Task: estimate the DFT-PBEsol result for wurtzite carborundum (starting from the wurtzite structure) (remark: doubtful: it includes the strain energy of another functional's geometry).
Answer: ΔE relative to P63mc (form 1) 3.13 meV per atom

Task: estimate the Stillinger-Weber (force field) result for hexagonal zinc monosulfide (starting from the wurtzite structure).
Answer: ΔE relative to P63mc (form 1) -0.01 meV per atom